Calculated properties

Crystal; Space group; Functional; Optical reflectivity R at 450 nm [%]; Optical reflectivity R at 550 nm [%]; Optical reflectivity R at 633 nm [%]; Optical reflectivity R at 650 nm [%]
YMgRhSi2; C2/m; r²SCAN; 47; 48; 48; 48
trigonal ZrTiInN; #164; r²SCAN; 52; 55; 55; 56
GeBSe4; I41/a; r2SCAN+rVV10; 22; 18; 16; 16
cubic YScInGa; #216; r²SCAN; 57; 59; 58; 58
orthorhombic Ti2Sb; #62; r²SCAN; 47; 51; 52; 52
cubic YPdCu4; #216; r²SCAN; 56; 50; 50; 50
monoclinic Mg2ZnAl3; #8; r²SCAN; 79; 76; 71; 70
tetragonal Ni7AlSb2As2; #139; r²SCAN; 59; 63; 65; 66
tetragonal AgIn4Sn4; #121; r²SCAN; 84; 84; 84; 84
orthorhombic HfMnAl2; #63; r²SCAN; 53; 53; 56; 56
tetragonal CaPtIn5; #123; r²SCAN; 58; 71; 70; 70
orthorhombic CaNiSb; #62; r²SCAN; 37; 42; 33; 32
tetragonal La4GaGe2; #122; r²SCAN; 46; 49; 48; 47
hexagonal Mg2Pd6Te; #189; r²SCAN; 48; 62; 66; 66
tetragonal Sc4ZrIr5; #123; r²SCAN; 36; 50; 61; 63
L12 Cu3Al; -; r²SCAN; 51; 33; 89; 91